Q: What does DFT (PBEsol) give for Cu diffusion along the coincidence interface of Ru(0001) with β-Si3N4(0001) (matched at 25:3 surface cells, rotated by 30°, Si3N4 strained by 2.6% and 2.6%) (remark: the same calculation in r2SCAN missed its lab check; an idealized interface)?
A: The activation energy including any defect formation (along [2-1-10]) is 3.19 eV, the activation energy including any defect formation (along [01-10]) is 3.19 eV, the activation energy in the easiest direction minus the bulk's is -1.84 eV and the activation energy in the easiest direction minus the bulk's, plus the segregation energy is -2.79 eV.

Task: estimate the DFT (PBEsol) result for diffusion of zirconium in bulk copper (remark: the same calculation in r2SCAN missed its lab check).
Answer: activation energy including any defect formation 1.67 eV

Task: estimate the DFT (PBEsol) result for Mg diffusion along the coincidence interface of Cu(111) with Al-terminated α-Al2O3(0001) (matched at 13:4 surface cells, rotated by 13.9°, Al2O3 strained by -4.2% and -4.2%) (remark: the same calculation in r2SCAN missed its lab check; an idealized interface; metastable, as the host can rebuild around the defect; the cell's two interfaces act on each other across the thin layer).
Answer: activation energy including any defect formation (along [-101]) 1.70 eV, activation energy including any defect formation (along [1-21]) 1.70 eV, activation energy in the easiest direction minus the bulk's -0.18 eV and activation energy in the easiest direction minus the bulk's, plus the segregation energy -2.29 eV

Q: What does r2SCAN meta-GGA give for diffusion of O along the coincidence interface between Ir(111) and N-terminated TiN(111) (matched at 16:13 surface cells, rotated by 13.9°, TiN strained by 0.8% and 0.8%) (remark: this method missed its lab check; an idealized interface; metastable, as the host can rebuild around the defect; some host atoms leave their sites in the lowest form)?
A: The activation energy including any defect formation (along [-101]) is 1.75 eV, the activation energy including any defect formation (along [1-21]) is 1.75 eV, the activation energy in the easiest direction minus the bulk's is -1.12 eV and the activation energy in the easiest direction minus the bulk's, plus the segregation energy is -3.67 eV.

Task: estimate the RPBE result for Au migration along the fcc Rh Σ11 (113)[1$\bar{1}$0] symmetric tilt GB (remark: the same calculation in r2SCAN missed its lab check).
Answer: activation energy including any defect formation (along [1-10]) 2.29 eV, activation energy including any defect formation (along [33-2]) 3.02 eV, activation energy in the easiest direction minus the bulk's -0.91 eV and activation energy in the easiest direction minus the bulk's, plus the segregation energy -1.21 eV

Task: estimate the DFT (PBEsol) result for Cu diffusion along the Σ7 (21-30)[0001] symmetric tilt grain boundary in hcp Ru (remark: the same calculation in r2SCAN missed its lab check).
Answer: activation energy including any defect formation (along [0001]) 2.41 eV and activation energy including any defect formation (along [4-510]) 3.59 eV

Q: What does r2SCAN meta-GGA give for diffusion of O along the Σ9 (221)[1$\bar{1}$0] symmetric tilt grain boundary of fcc Ir (remark: this method missed its lab check)?
A: The activation energy including any defect formation (along [1-10]) is 0.39 eV, the activation energy including any defect formation (along [11-4]) is 2.09 eV, the activation energy in the easiest direction minus the bulk's is -2.47 eV and the activation energy in the easiest direction minus the bulk's, plus the segregation energy is -3.32 eV.

Task: estimate the r2SCAN meta-GGA result for diffusion of Mo along the Ru(0001)–TiN(111) coincidence boundary, TiN being Ti-terminated (matched at 16:13 surface cells, rotated by 13.9°, TiN strained by 0.3% and 0.3%) (remark: this method missed its lab check; an idealized interface).
Answer: activation energy including any defect formation (along [2-1-10]) 4.20 eV, activation energy including any defect formation (along [01-10]) 4.20 eV, activation energy in the easiest direction minus the bulk's -1.06 eV and activation energy in the easiest direction minus the bulk's, plus the segregation energy -1.17 eV

Task: estimate the r2SCAN meta-GGA result for diffusion of Au along the coincidence interface between Cu(111) and Ti-terminated TiN(111) (matched at 4:3 surface cells, rotated by 30°, TiN strained by -2.4% and -2.4%) (remark: this method missed its lab check; an idealized interface).
Answer: activation energy including any defect formation (along [-101]) 1.47 eV and activation energy including any defect formation (along [1-21]) 1.47 eV

Task: estimate the DFT (PBEsol) result for manganese diffusion along the CSL heterointerface of Rh(111) and Al-terminated α-phase Al$_{2}$O$_{3}$(0001) (matched at 3:1 surface cells, rotated by 30°, Al2O3 strained by -2.2% and -2.2%) (remark: the same calculation in r2SCAN missed its lab check; an idealized interface; the cell's two interfaces act on each other across the thin layer).
Answer: activation energy including any defect formation (along [-101]) 2.79 eV, activation energy including any defect formation (along [1-21]) 2.79 eV, activation energy in the easiest direction minus the bulk's -1.11 eV and activation energy in the easiest direction minus the bulk's, plus the segregation energy -1.32 eV

Task: estimate the DFT (PBEsol) result for S migration along the fcc Ag Σ11 (113)[1$\bar{1}$0] symmetric tilt GB (remark: the same calculation in r2SCAN missed its lab check).
Answer: activation energy including any defect formation (along [1-10]) 1.16 eV, activation energy including any defect formation (along [33-2]) 1.41 eV, activation energy in the easiest direction minus the bulk's -0.23 eV and activation energy in the easiest direction minus the bulk's, plus the segregation energy -0.36 eV

Task: estimate the DFT (PBEsol) result for Si self-diffusion along the Σ3 (111)[1-10] symmetric tilt grain boundary in diamond-cubic Si (charge 0) (remark: not checked against measurements; a filled level lies in the conduction band, so the defect's own charge may not be the cell's).
Answer: activation energy including any defect formation (along [1-10]) 3.03 eV and activation energy including any defect formation (along [11-2]) 3.03 eV

Task: estimate the DFT (PBEsol) result for Si diffusion along the coincidence interface of Rh(111) with Si-terminated 3C-SiC(111) (matched at 4:3 surface cells, rotated by 30°, SiC strained by 0.7% and 0.7%) (remark: the same calculation in r2SCAN missed its lab check; an idealized interface).
Answer: activation energy including any defect formation (along [-101]) 2.74 eV, activation energy including any defect formation (along [1-21]) 2.74 eV, activation energy in the easiest direction minus the bulk's -0.50 eV and activation energy in the easiest direction minus the bulk's, plus the segregation energy -0.57 eV

Q: What does RPBE give for Mg diffusion along the Σ5 (210)[001] symmetric tilt grain boundary in bcc Mo (remark: the same calculation in r2SCAN missed its lab check; may depend on the cell's width)?
A: The activation energy including any defect formation (along [001]) is 2.64 eV, the activation energy including any defect formation (along [1-20]) is 3.05 eV, the activation energy in the easiest direction minus the bulk's is -1.22 eV and the activation energy in the easiest direction minus the bulk's, plus the segregation energy is -1.81 eV.

Task: estimate the DFT (PBEsol) result for sulfur diffusion along the CSL heterointerface of Ir(111) and Al-terminated α-phase Al$_{2}$O$_{3}$(0001) (matched at 3:1 surface cells, rotated by 30°, Al2O3 strained by -1.1% and -1.1%) (remark: the same calculation in r2SCAN missed its lab check; an idealized interface; the cell's two interfaces act on each other across the thin layer).
Answer: activation energy including any defect formation (along [-101]) 2.44 eV, activation energy including any defect formation (along [1-21]) 2.44 eV, activation energy in the easiest direction minus the bulk's -0.58 eV and activation energy in the easiest direction minus the bulk's, plus the segregation energy -2.07 eV

Task: estimate the DFT (PBEsol) result for phosphorus diffusion along the CSL heterointerface of Cu(111) and N-terminated TaN(0001) in the WC structure (matched at 4:3 surface cells, rotated by 30°, TaN strained by -0.6% and -0.6%) (remark: the same calculation in r2SCAN missed its lab check; an idealized interface).
Answer: activation energy including any defect formation (along [-101]) 1.74 eV, activation energy including any defect formation (along [1-21]) 1.74 eV, activation energy in the easiest direction minus the bulk's 0.10 eV and activation energy in the easiest direction minus the bulk's, plus the segregation energy -0.39 eV